r2SCAN+rVV10 run on PtBa₂O₃ (Immm) finished: formation energy per atom = -2.24 eV atom⁻¹
r2SCAN+rVV10 run on Zr₂CaN₃ (Immm) finished: formation energy per atom = -1.88 eV atom⁻¹
r2SCAN run on Sn₂InIr₆B₃ (P-62m) finished: formation energy per atom = -0.28 eV atom⁻¹
r2SCAN+rVV10 run on Zr4PbC3Bi (P3m1) finished: formation energy per atom = -0.81 eV atom⁻¹
HSEsol run on Be₇Zn₂₄SiTe₃₂ (P-43m) finished: formation energy per atom = -0.51 eV atom⁻¹
r2SCAN+U run on Ta₈IrCr₇O₃₂ (P-1) finished: formation energy per atom = -2.76 eV atom⁻¹
r2SCANh run on Sn₇Ga₁₆NiO₄₀ (P1) finished: formation energy per atom = -1.88 eV atom⁻¹
PBEsol run on Hf5Sn2B8 (P-6m2) finished: formation energy per atom = -0.91 eV atom⁻¹
r2SCAN+rVV10 run on Cs2PdTe2 (C2/m) finished: formation energy per atom = -0.98 eV atom⁻¹
r2SCAN run on InHf4S8 (R-3m) finished: formation energy per atom = -1.64 eV atom⁻¹
r2SCAN+rVV10 run on GeH₆C₂P₂O₆ (P6₃) finished: formation energy per atom = -1.24 eV atom⁻¹
r2SCAN run on Sn₃AuRh (P3m1) finished: formation energy per atom = -0.13 eV atom⁻¹
r2SCAN run on Ti2AuN (P63/mmc) finished: formation energy per atom = -1.23 eV atom⁻¹
r2SCAN run on ScAl3C3 (R3m) finished: formation energy per atom = -0.47 eV atom⁻¹
r2SCAN run on TlY(C₂O₄)₂·4H₂O (I4₁/a) finished: formation energy per atom = -1.41 eV atom⁻¹
r2SCAN+rVV10 run on Cs2SrTa2O7 (I4/mmm) finished: formation energy per atom = -3.03 eV atom⁻¹
r2SCAN run on Nd₂Li₂Ge₃ (Cmcm) finished: formation energy per atom = -0.79 eV atom⁻¹
r2SCAN run on AgTa₄ (C2/m) finished: formation energy per atom = 0.03 eV atom⁻¹
r2SCAN+rVV10 run on NbHgS₂ (P6₃/mmc) finished: formation energy per atom = -0.92 eV atom⁻¹
r2SCAN run on AlZrSi (Cmcm) finished: formation energy per atom = -0.42 eV atom⁻¹
r2SCAN run on Hg₁₀Zn₆MoO₁₈B (P1) finished: formation energy per atom = -0.99 eV atom⁻¹
r2SCAN run on CoNi2Os2Pt4 (I4/mmm) finished: formation energy per atom = -0.05 eV atom⁻¹
r2SCAN run on Cu9Al (Pmmn) finished: formation energy per atom = -0.02 eV atom⁻¹
r2SCAN run on AlZr₄C₃ (P6₃/mmc) finished: formation energy per atom = -0.89 eV atom⁻¹
HSE06 run on alpha-magnesium hydride (P4₂/mnm) finished: formation energy per atom = -0.22 eV atom⁻¹ [observed: formation enthalpy -75.3 kJ/mol (298.15 K)]
r2SCAN run on Al₅Co₆Y₇ (Pmn2₁) finished: formation energy per atom = -0.29 eV atom⁻¹
r2SCANh run on rubidium cyanate (RbOCN) (Ima2) finished: formation energy per atom = -1.07 eV atom⁻¹
r2SCAN run on mawsonite (SnFe₂Cu₆S₈) finished: formation energy per atom = -0.46 eV atom⁻¹
HSE06 run on Mg2ZnTe3O12 (Pbcn) finished: formation energy per atom = -1.42 eV atom⁻¹
r2SCAN+rVV10 run on Nb₂₀Sc₄S₄₁ (R3m) finished: formation energy per atom = -1.44 eV atom⁻¹
r2SCAN+rVV10 run on HgMg₂Se₃ (Cc) finished: formation energy per atom = -1.03 eV atom⁻¹
r2SCAN run on Al₄LaC₃N (Cm) finished: formation energy per atom = -0.60 eV atom⁻¹